Simulation summary

- 4H-SiC (space group P63mc), Sc dopant on a Si site paired with F in an interstitial position, 4H polytype, charge -1, spin 1/2, on the quasi-cubic site of Si, about C1 symmetry, nucleus: Si with 4 C at 1.87 to 1.89 Å, 4.38 Å from the atom with the most spin: DD-PBE0 on HSE06 geometries (remark: this charge is never the stable one; the isotropic part lacks core polarization) isotropic HFCC of ²⁹Si -16.5 MHz, ²⁹Si anisotropic HFCC A_aniso (A∥ = A_iso + 2A_aniso) -3.72 MHz